Calculated properties

Calculations on an ordered monolayer of the thiol C8H18S (R-SH → RS* + H*, R = octyl, H* on a surface anion) on pristine (-111) facet of monoclinic-phase HfO2 (2.29 molecules per nm², 1 per cell) with rev-vdW-DF2 (remark: this kind of calculation missed its lab check; such changes were mostly too negative) yield a change in work function on coating (the step in the vacuum level, with no band bending) of -0.89 eV.
With r2SCAN+rVV10 on rev-vdW-DF2 geometries, we obtain for an ordered monolayer of the phosphonic acid C12H27O3P (R-PO(OH)2 → RPO3* + H2, R = dodecyl) on clean Mo(110) (3.58 molecules per nm², 1 per cell) (remark: this kind of calculation missed its lab check; such changes were mostly too negative) a change in work function on coating of -1.93 eV.
Calculations on an ordered monolayer of the thiol C12H23F3S (R-SH → RS* + ½ H2, R = 12,12,12-trifluorododecyl) on bare Cu(100) (3.94 molecules per nm², 1 per cell) with optB88-vdW on rev-vdW-DF2 geometries (remark: this kind of calculation missed its lab check; without the metal adatoms that real thiolates bind; such changes were mostly too negative; noisy by about 0.05 eV) yield a change in work function on coating of -0.34 eV.
With r2SCAN+rVV10 on rev-vdW-DF2 geometries, we obtain for an ordered monolayer of the thiol C12H26S (R-SH → RS* + ½ H2, R = dodecyl) on bare Ru(0001) (3.97 molecules per nm², 1 per cell) (remark: this kind of calculation missed its lab check; such changes were mostly too negative) a change in work function on coating of -1.52 eV.
With r2SCAN+rVV10 on rev-vdW-DF2 geometries, we obtain for an ordered monolayer of the phosphonic acid C11H25O4P (R-PO(OH)2 → RPO3H* + H*, R = 11-hydroxyundecyl, H* on a surface anion) on bare α-Al2O3(0001) (5.11 molecules per nm², 1 per cell) (remark: this kind of calculation missed its lab check; such changes were mostly too negative; protons moved, so the layer isn't quite the equation's product; includes a rearrangement of the surface) a change in work function on coating (the step in the vacuum level, with no band bending) of -0.77 eV.
With optB88-vdW on rev-vdW-DF2 geometries, we obtain for an ordered monolayer of the thiol C8H18S (R-SH → RS* + H*, R = octyl, H* on a surface anion) on bare rutile TiO2(110) (5.23 molecules per nm², 2 per cell) (remark: this kind of calculation missed its lab check; sensitive to the slab's thickness; such changes were mostly too negative; not every molecule is bonded to the surface; protons moved, so the layer isn't quite the equation's product) a change in work function on coating (the step in the vacuum level, with no band bending) of -1.63 eV.
Calculations on an ordered monolayer of the alkene C8H8 (Si-H* + R-CH=CH2 → Si-CH2CH2R*, R = phenyl) on H–Si(111) (one H on each surface Si) (3.91 molecules per nm², 2 per cell) with r2SCAN+rVV10 on rev-vdW-DF2 geometries (remark: this kind of calculation missed its lab check; such changes were mostly too negative) yield a change in work function on coating (the step in the vacuum level, with no band bending) of -0.50 eV.
Calculations on an ordered monolayer of the thiol C11H25NS (R-SH → RS* + H*, R = 11-aminoundecyl, H* on a surface anion) on bare (111)-oriented Cu2O surface (3.23 molecules per nm², 1 per cell) with BEEF-vdW on rev-vdW-DF2 geometries (remark: this kind of calculation missed its lab check; such changes were mostly too negative; a non-stoichiometric surface may be more stable; includes a rearrangement of the surface) yield a change in work function on coating (the step in the vacuum level, with no band bending) of -1.02 eV.
Calculations on an ordered monolayer of the alkyne C10H18 (R-C≡CH → RCC* + ½ H2, R = octyl) on clean Au(111) (5.49 molecules per nm², 2 per cell) with BEEF-vdW on rev-vdW-DF2 geometries (remark: this kind of calculation missed its lab check; such changes were mostly too negative; without the herringbone reconstruction) yield a change in work function on coating of -2.06 eV.
With r2SCAN+rVV10 on rev-vdW-DF2 geometries, we obtain for an ordered monolayer of the thiol C12H23F3S (R-SH → RS* + ½ H2, R = 12,12,12-trifluorododecyl) on bare Co(0001) (4.76 molecules per nm², 1 per cell) (remark: this kind of calculation missed its lab check; such changes were mostly too negative) a change in work function on coating of -0.29 eV.